Calculated properties

Q: What does r²SCAN give for tetragonal B$_{7}$N$_{4}$P$_{3}$ (space group I$\bar{4}$m2) (remark: without LO-TO splitting)?
A: The highest optical phonon frequency at Γ is 1075 1/cm.